First-principles data

Crystal	Symmetry	Case	Theory	Remark	Result
a free-standing (100) film of 6 cation layers cut from polar orthorhombic (Pca21) Hf0.5Zr0.5O2	-	polar axis c, Hf and Zr in alternate planes, 1×2 cell, bare, doped with 1 La for Hf and 1 F for O per 51 Å² cell, dopants in the outermost cation layer at the face with the lower vacuum level before doping	r2SCAN on r2SCAN+rVV10 geometries	the same calculation in r2SCAN+rVV10 missed its lab check; the doped film is only metastable	segregation energy, E(La at site) − E(La at slab centre) -2.250 eV per La
extra O atom at an interstitial site near the SiO2/Si3N4 interface	-	on the a-Si3N4 side, 1.5 Å from interface 2, bonds to Si: 3 at charge +2, 2 at charge -2	HISS	one site in one model; the defect moves or rebonds away from this site; its depth differs with its charge; the same calculation in HSE06 missed its lab check	effective U for charge state -1 -1.27 eV
α-cristobalite SiO2(101) with 4.9 single silanols per nm²	-	reaction Ge-O-H* + InMe3 → Ge-O-InMe2* + CH4 (next cycle's ligand exchange; following O-H* + GeCl4 → O-GeCl3* + HCl and then O-GeCl3* + H2O → O-GeCl2(OH)* + HCl and then O-GeCl2(OH)* + H2O → O-GeCl(OH)2* + HCl and then O-GeCl(OH)2* + H2O → O-Ge(OH)3* + HCl; the grafted Ge is bonded to one O of the surface), 1.63 nm² cell	transition-state theory on HSE06-D3(BJ)//r2SCAN+rVV10 with a CCSD(T) cluster correction	r2SCAN+rVV10 missed its lab check on barriers	decadic logarithm of the rate of passage over the barrier (s⁻¹ per empty site) starting from gas at 1 Torr and 100 °C 2.3; decadic logarithm of the rate of passage over the barrier (s⁻¹ per empty site) starting from gas at 1 Torr and 200 °C 1.9; decadic logarithm of the rate of passage over the barrier (s⁻¹ per empty site) starting from gas at 1 Torr and 300 °C 1.7; decadic logarithm of the rate of passage over the barrier (s⁻¹ per empty site) starting from gas at 1 Torr and 400 °C 1.5; base-10 log of the elementary-step rate constant, in s⁻¹, from the adsorbed initial state at 100 °C 2.7; base-10 log of the elementary-step rate constant, in s⁻¹, from the adsorbed initial state at 200 °C 4.8
hydroxylated (001) surface of monoclinic HfO2 with 7.6 bridging OH groups per nm²	-	O atom (in C9H21O3Ti; bonded to C and Ti; one of 2 alike) of the adsorbed product of the step O-H* + Ti(OiPr)4 → O-Ti(OiPr)3* + iPrOH, areal coverage of 0.95 per square nanometer	HSE06 ΔSCF on r2SCAN+rVV10 geometries	not checked against measurements; the product may have lower forms	O 1s XPS binding-energy shift w.r.t. O bonded to C and Ti in gas-phase Ti[OCH(CH3)2]4 -0.45 eV
Langmuir–Hinshelwood reaction between NH3* and Br* giving NH2* and HBr* on Si-terminated HfSi(210) (axis convention b < c < a)	-	-	harmonic transition-state theory on rev-vdW-DF2	this method missed its lab check on barriers; a lower path, on which other bonds change too, may exist	log10 of the forward rate constant in site⁻¹ s⁻¹ at 200 °C and unit coverages -8.7; log10 of the forward rate constant in site⁻¹ s⁻¹ at 300 °C and unit coverages -5.0; log10 of the forward rate constant in site⁻¹ s⁻¹ at 400 °C and unit coverages -2.4; log10 of the reverse reaction rate per site in s⁻¹ at unit coverages and 300 °C 9.4
clean W(110)	-	reaction WF4* → WF3* + F* (further dissociation; following WF6 → WF5* + F* and then WF5* → WF4* + F*; the grafted W is bonded to four W of the surface), surface supercell of 1.13 nm²	rev-vdW-DF2//r2SCAN+rVV10	not checked against measurements	activation energy E_a 0.68 eV; E_a,rev 0.84 eV
clean Au(111)	-	ordered monolayer of the carboxylic acid C12H24O2 (R-COOH → RCOO* + ½ H2, R = undecyl)	rev-vdW-DF2	this kind of calculation missed its lab check; without the herringbone reconstruction	packing density with the lowest energy per molecule among 3.92, 4.58 and 5.49 5.49 molecules/nm²
Ga on Ta's site in amorphous Ir45Ta55	-	mean over sites	DFT-r2SCAN	not checked against measurements; a learned potential made the glass; some hops end in hardly any well; only 2 sites gave a value; sites were chosen for an easy hop of the host's atom	migration energy for exchange with a neighbouring Ta vacancy 0.13 eV
amorphous In-Ga-Zn oxide (In:Ga:Zn = 2:1:2)	-	14 Ga atoms, defect-free, quenched sample 5	DFT-r2SCAN	such values missed their lab check; a learned potential made the glass	mean absolute ⁷¹Ga quadrupolar coupling constant C_Q over all sites 16.3 MHz; mean absolute ⁷¹Ga C_Q of the 11 GaO4 sites 16.8 MHz; mean absolute ⁷¹Ga C_Q of the 3 GaO5 sites 14.2 MHz
oxygen vacancy (V_O) close to the interface between amorphous Al2O3 and amorphous SiO2	-	2.6 Å into the amorphous Al2O3 from interface 1, total charge 0, reaction: the O vacancy + H2 → 2 H on its cations	DFT-HSE06	one path at one site in one model; not checked against measurements	activation barrier in the forward direction 0.33 eV; E_a,rev 2.34 eV; reaction energy -2.01 eV
wurtzite AlN	P63mc	Cr on Al's site, net spin 3 μB at charge 0 and 4 μB at charge -1	DD-r2SCAN + one-dimensional multiphonon theory with HSE06 coupling	such values missed their lab check badly, and real capture can be far faster	direct multiphonon-emission cross section for conduction-band electron capture at 300 K, q = 0 1.1e-22 cm²
dissociation of adsorbed SiHCl into adsorbed SiCl and H on Mo/Si-terminated tetragonal MoSi2(110)	-	-	harmonic transition-state theory on RPBE//rev-vdW-DF2	no saddle was found on the path	log10 of the forward rate constant in s⁻¹ at 200 °C 13.0; log10 of the forward rate constant in s⁻¹ at 300 °C 13.1; log10 of the forward rate constant in s⁻¹ at 400 °C 13.1; log10 of the reverse reaction rate per site in s⁻¹ at unit coverages and 300 °C 12.6
bare m-ZrO2(-111) surface	-	ordered monolayer of the thiol C4H10S (R-SH → RS* + H*, R = butyl, H* on a surface anion), 4.51 molecules per square nanometre, with 2 in the computational cell	rev-vdW-DF2	this kind of calculation missed its lab check; such tilts were far too large; protons moved, so the layer isn't quite the equation's product	mean tilt angle θ of the tails relative to the surface normal 19.5 degrees
zinc-blende GaAs	F-43m	interstitial N, net spin 0 μB at charge +1 and 1 μB at charge 0, in a metastable form at charge +1	DD-r2SCAN	one charge would lose its carrier to a band; such values missed their lab check	energy released on relaxing charge state +1 from the equilibrium geometry of charge state 0 to its own 0.07 eV; Huang–Rhys factor S for relaxation in charge state +1 from the geometry of charge state 0 3.4; 1D effective phonon energy ħΩ, charge +1, +1/0 CCD 20 meV; energy released on relaxing charge state 0 from the equilibrium geometry of charge state +1 to its own 0.09 eV; Huang–Rhys factor S for relaxation in charge state 0 from the geometry of charge state +1 3.7; 1D effective phonon energy ħΩ, charge 0, +1/0 CCD 22 meV
amorphous In-Ga-Zn oxide (In:Ga:Zn = 1:4:1)	-	Zn atom (bonded to 4 O; 3.23 Å from the defect) at an O vacancy holding one H (charge -1; as H on metal; the missing O was bonded to 2 Ga and 1 Zn; nearest metals Ga at 1.5 Å, Ga at 1.5 Å, Zn at 2.1 Å, Zn at 3.5 Å and Zn at 3.6 Å)	HSE06 on r2SCAN geometries	such values missed their lab check; a learned potential made the glass; metals trap two of the electrons, and in HSE06 such forms are almost never as stable as charge +1	⁶⁷Zn quadrupole coupling C_Q (eQV_zz/h) 16.2 MHz
the reaction Rh(acac)3* → Rh(acac)2* + acac* on Rh(211) precovered with 0.6 CH3 per nm²	-	1.78 nm² cell, acac: acetylacetonate	rev-vdW-DF2	this method missed its lab check on clean surfaces' barriers; any barrier to entering the layer is left out; DFT didn't follow the whole path	energy of the activated complex relative to the reactant in the gas phase -1.90 eV
splitting of surface-bound SiHCl3 into adsorbed SiHCl2 and one chlorine adatom on the silicon-terminated (10-12) face of TaSi2 precovered with 17.7 tantalum atoms per square nanometer	-	A = 1.53 nm²	harmonic transition-state theory on RPBE//rev-vdW-DF2	the layer has a lower arrangement that the search missed; the saddle is mainly another motion than the bond's breaking; further bonds break past the saddle	log10 of the reactive sticking coefficient at 300 °C -5.9
uncovered In0.5Ga0.5As (110) crystal face	-	etch step *AsH + HCl(g) → Cl (on 1 In) + *AsH-H (HCl splitting its H-Cl bond; once the site has reacted with 1 HCl), in-plane cell area of 1.46 nm²	r2SCAN+rVV10	the alloy is an ordered stand-in; charges from the smooth valence density	q_Bader(reacting As) at the TS -0.25 e; q_Bader(reacting Ga) at the TS 0.94 e; q_Bader(reacting Cl) at the TS -0.49 e; q_Bader(reacting H) at the TS 0.17 e
RuO4 on unpassivated GaN(10-10)	-	molecularly adsorbed at 1.01 per nm²	r2SCAN+rVV10	not checked against measurements; the gap nearly closes, so it's sensitive to the cell and method; at best metastable, as a reacted form is lower in r2SCAN+rVV10	electronic adsorption energy ΔE_ads, exothermic negative -2.26 eV
shorted capacitor of tetragonal (P4mm) PbZr0.5Ti0.5O3 (001) between Ru(0001) electrodes	-	11 cation planes thick, ending in (Zr,Ti)O2, ordered alloy, hcp Ru strained to fit the film, abrupt single-domain model	RPBE on r2SCAN+rVV10 geometries	the same calculation in HSE06 missed its lab check	electron Schottky barrier height with polarization pointing away from the interface 0.78 eV; φ_Bn at the interface where P points from the film into the electrode 0.51 eV; E_F − E_V at the interface that the polarisation points away from 1.72 eV; p-type Schottky barrier with polarisation pointing towards the interface 1.99 eV
α-alumina	No. 167	H(i)-Mg(Al) associate, total spin moment of 1 μB in the +1 charge state and 0 μB in the 0 charge state, with a metastable structure in the +1 charge state	DFT-HSE06	one charge is never the lowest (negative U); from an extrapolated curve; such values missed their lab check	energy released on relaxing charge state +1 from the equilibrium geometry of charge state 0 to its own 1.24 eV; Huang–Rhys factor S for relaxation in charge state +1 from the geometry of charge state 0 21
zinc-blende indium phosphide	-	point defect Bi(In), spin state with total moment 0 μB for defect charge +2 and 1 μB for defect charge +1	DD-r2SCAN	such values missed their lab check	energy released on relaxing charge state +2 from the equilibrium geometry of charge state +1 to its own 0.19 eV; Huang–Rhys factor S for relaxation in charge state +2 from the geometry of charge state +1 7.4; 1D effective phonon energy ħΩ, charge +2, +2/+1 CCD 23 meV; energy released on relaxing charge state +1 from the equilibrium geometry of charge state +2 to its own 0.21 eV; Huang–Rhys factor S for relaxation in charge state +1 from the geometry of charge state +2 8.1; 1D effective phonon energy ħΩ, charge +1, +2/+1 CCD 24 meV
amorphous indium-gallium oxide (1:2 In:Ga)	-	In atom (bonded to 6 O at 2.06 to 2.63 Å), non-defective cell, melt-quench realization 6	DFT-r2SCAN	such values missed their lab check, which had only other elements; a learned potential made the glass	¹¹⁵In nuclear quadrupole coupling constant (C_Q) -248 MHz; electric field gradient asymmetry parameter 0.59
MgZn7Se8	No. 216	point defect In(Mg), ordered compound, μ_i set to the pure elements	r2SCAN with HSE06 band edges	not checked against measurements	formation energy with the Fermi level at midgap 1.48 eV; favored charge state for the Fermi level at the gap center 1 e
gas-phase dissociative ionization e⁻ + BMe(NMe2)2 → BMe(NMe2) + NMe2⁺ (rearranged) + 2 e⁻	-	-	PBE0-D3(BJ)//ωB97X-D3(BJ)	not checked against measurements	thermodynamic threshold energy at 0 K 10.33 eV
gaseous PdF(hfac)⁺	-	doublet, cation of: fluoro(hexafluoroacetylacetonato)palladium	r2SCAN-D4//ωB97X-D3(BJ)	-	E_el(quartet) − E_el(doublet) 0.53 eV
clean Cu(100)	-	surface Cu atom (bonded to 8 Cu, and to N of the adsorbate; 0.2 Å above the adsorbate-free surface's top heavy atom; one of 3 alike) beside the adsorbed product of the step N2H4 → NHNH2* + H* (N2H4 dissociates at a bond to H), areal coverage of 0.99 per square nanometer	r2SCAN ΔSCF on r2SCAN+rVV10 geometries	the product may have lower forms	binding energy of the Cu 2p3/2 photoemission line (zero at the Fermi level, calibrated using one measured line) 932.49 eV; Cu 2p3/2 BE shift from the substrate signal -0.31 eV; Cu 2p3/2 CLS in the initial-state approximation, relative to the substrate peak -0.33 eV; relaxation contribution to the Cu 2p3/2 chemical shift with respect to the substrate peak 0.02 eV
a-HfO2/a-InGa3Zn2O8 stack	-	added N atom (bonded to 2 Ga at 1.87 to 1.88 Å, 1 Zn at 2.02 Å and 1 In at 2.17 Å; 6.3 Å into the amorphous InGa3Zn2O8 from the interface) at N on O's site with added H (charge 0; 4.9 Å into the amorphous InGa3Zn2O8 from the interface) in a stack	PBEsol ΔSCF on HSE06 geometries	atoms' shifts narrowly missed their lab check; one small model of the interface; includes a wider rearrangement of the stack	N 1s core level to amorphous InGa3Zn2O8 VBM energy separation (calibrated to one measured peak) 395.72 eV
wurtzite zinc oxide	-	Na(Zn)-Cu(Zn) associate, charge -1, spin 1/2, about Cs symmetry, nucleus: O with 3 Zn at 1.96 to 1.98 Å and 1 Cu at 1.99 Å, 1.99 Å from the atom with the most spin	DFT-HSE06	-	p-orbital spin population in the atom's PAW sphere 0.019 electrons
bare anatase TiO2(101)	-	surface O atom (bonded to 2 Ti, and to Al of the adsorbate; level with the adsorbate-free surface's top heavy atom) beside intact adsorbed AlMe2Cl, coverage 0.86 per nm²	r2SCAN ΔSCF on r2SCAN+rVV10 geometries	its lab check passed, but had no case like this	O 1s binding energy (referenced to the vacuum level of the adsorbate-free surface, calibrated to one measured line) 536.05 eV; O 1s BE shift from the substrate signal 0.47 eV; O 1s CLS in the initial-state approximation, relative to the substrate peak 0.02 eV; relaxation contribution to the O 1s chemical shift with respect to the substrate peak 0.45 eV
TiTaN2	I41/amd	Au on N's site, an ordered alloy	PBEsol on r2SCAN geometries	not checked against measurements	solution energy of Au relative to bulk Au and N2 7.63 eV
beta-gallium oxide	No. 12	point defect Zn(i), +2 charge state, 1 × 10²⁰ defects per cm³, excluding phonon scattering by free carriers	PBEsol (partly with r2SCAN force constants) + T-matrix and Boltzmann transport	the same calculation in r2SCAN missed its lab check on dopants that give free carriers; the defect's scattering is probably a little low; the longest shear waves are probably too slow	average defect scattering rate of 1 THz phonons from the force-constant difference alone 1.1 ns⁻¹